orthorhombic Hf3Co3SnSb2 (Imm2) / r2SCAN / modulus of elasticity in shear 71 GPa / Young modulus 183 GPa
TiZn4 (R-3m) / r2SCAN / modulus of elasticity in shear 45 GPa / Young modulus 118 GPa